Computed values

According to r2SCAN+rVV10, Ba2NiAuAs2 (P-6m2) has an atomic volume of 25.5 Å³ per atom.
At the DFT (r2SCAN) level, MgSnZn2Te4 (I-4) (remark: doubtful) shows an effective mass of electrons of 0.57 mₑ.
At the DFT (r2SCAN) level, ordered TiPtNiIn0.5Al0.5 (P-4m2) (under uniaxial strain of -0.5% in the [001] direction) shows an atomic volume of 14.7 Å³ per atom.
According to MS-PBEl, ordered RhZn0.5Mg0.5 (P4/mmm) has a computed band-gap energy of 0.00 eV.
At the PET-OMat-S (machine-learned potential) level, ZrPdAl (P63/mmc) shows a GH of 30.46 GPa, an E_VRH of 84.50 GPa, a C11 of 172.2 GPa, a C12 of 143.1 GPa, a C13 of 66.57 GPa and a C33 of 226.6 GPa.
At the DFT (LDA) level, ordered HgSe0.8Te0.2 (R3m) (under uniaxial strain of -2.4% in the [0001] direction) shows an E_strain of 2.510 meV/atom and a uniaxial stress σ (positive in tension) of -1.103 GPa.
At the optB86b-vdW level, BaSr2GaO (P4/mmm) shows a ΔEf of -1.33 eV atom⁻¹.
At the DFT (PBEsol) level, Y3GaN (Pm-3m) shows an intraband plasma frequency ωp (isotropic average) of 3.272 eV, a mean ρ0 × λ over crystal directions of 22.17 10⁻¹⁶ Ω m², a ν_VRH of 0.204, a longitudinal sound velocity vl (polycrystalline) of 5.829 km/s, a vt (polycrystal) of 3.554 km/s and a θD^el of 425.9 K.
At the DFT (LDA) level, ordered GeS0.5Se1.5 (P-3m1) shows a ΔEf of -0.19 eV atom⁻¹.
According to DFT (PBEsol), SnPbGe2 (Pmc2_1) has a computed band-gap energy of 0.00 eV.
At the vdW-DF3-opt2 level, Cu2Al (Fm-3m) (cell parameters taken from Au2Al) shows a density of states within about 0.2 eV of the Fermi energy of 0.454 states/eV per atom and a ⟨vF⟩ of 9.909 10⁵ m/s.
At the DFT (r2SCAN) level, ordered In0.75Ga0.25Bi (P-4m2) shows an atomic volume of 36.9 Å³ per atom.
At the r2SCANh level, rock-salt GaN (Fm-3m) (remark: doubtful: it includes the strain energy of another functional's geometry) shows a ΔE relative to the WZ phase of 473.4 meV/atom.
At the hybrid DFT (HSE06) level, La2CoNiO6 (R-3) (under +1.2% shear between [11-20] and [1-100]) shows a computed band-gap energy of 1.12 eV.
At the DFT (r2SCAN) level, ordered MoGe0.4Si0.6 (P4/mmm) shows an atomic volume of 14.4 Å³ per atom.
At the hybrid DFT (HSE06) level, Rb2SBr6 (Fm-3m) shows a computed Eg (direct) of 2.610 eV.